Simulation summary

[B2GP-PLYP-D3(BJ)//ωB97X-D3(BJ)] the gas-phase dissociation SeH(OSiMe3) → SeH + OSiMe3 (remark: not checked against measurements): bond dissociation energy at 0 K = 2.71 eV